At the the Bethe-Salpeter equation (on r²SCAN's bands) level, Be6BCl3F12 (R3m) (gap: G0W0) shows a S1 exciton binding energy (BSE) of 4.038 eV, an energy of the first bright exciton relative to the lowest singlet exciton of 1489 meV, an energy difference ΔE between the first non-dark singlet state and the lowest singlet state of 1489 meV, a total oscillator strength of the lowest bright exciton of 1.19 per nm³, a polarization-maximized oscillator strength of the lowest bright excitonic transition of 1.8 per nm³ and an exciton singlet–triplet splitting of 193.8 meV.
According to the Bethe-Salpeter equation (on r²SCAN's bands), barium diiodide (P4_2/mnm) has a S1 exciton binding energy (BSE) of 0.966 eV, an energy of the first bright exciton relative to the lowest singlet exciton of 177 meV, an energy difference ΔE between the first non-dark singlet state and the lowest singlet state of 177 meV, a total oscillator strength of the lowest bright exciton of 0.12 per nm³, a polarization-maximized oscillator strength of the lowest bright excitonic transition of 0.2 per nm³ and an exciton singlet–triplet splitting of 57.3 meV.
According to the Bethe-Salpeter equation (on r²SCAN's bands), Si7C7F (P-3m1) (gap: HSE06) has a S1 exciton binding energy (BSE) of 0.253 eV, an energy difference ΔE between the first non-dark singlet state and the lowest singlet state of 43 meV and an exciton singlet–triplet splitting of 17.6 meV.
According to the Bethe-Salpeter equation (on r²SCAN's bands), trizinc diborate (R3c) has a S1 exciton binding energy (BSE) of 0.479 eV and an energy difference ΔE between the first non-dark singlet state and the lowest singlet state of 479 meV.
At the the Bethe-Salpeter equation (on r²SCAN's bands) level, Ti11Zr2Hf2Cs8GeO35Te (P1) (gap: G0W0) shows a S1 exciton binding energy (BSE) of 1.260 eV, an energy difference ΔE between the first non-dark singlet state and the lowest singlet state of 116 meV and an exciton singlet–triplet splitting of 60.6 meV.
According to the Bethe-Salpeter equation (on r²SCAN's bands), Pb2HfO4 (P42/mbc) (gap: HSE06) has a S1 exciton binding energy (BSE) of 0.309 eV, an energy of the first bright exciton relative to the lowest singlet exciton of 183 meV, an energy difference ΔE between the first non-dark singlet state and the lowest singlet state of 183 meV, a total oscillator strength of the lowest bright exciton of 0.94 per nm³, a polarization-maximized oscillator strength of the lowest bright excitonic transition of 2.8 per nm³ and an exciton singlet–triplet splitting of 104.8 meV.